Calculated properties

| Crystal | Case | Method | Remark | Vertical transition energy for radiative electron capture, initial charge state -1 [eV] | Vertical photoionization energy for electron emission from charge state -2 [eV] |
|---|---|---|---|---|---|
| monoclinic HfO$_{2}$ | ruthenium substituting for hafnium, μ$_{tot}$(q = -1) = 1 μB, μ$_{tot}$(q = -2) = 0 μB | DD-r2SCAN | such values missed their lab check | 1.04 | 2.94 |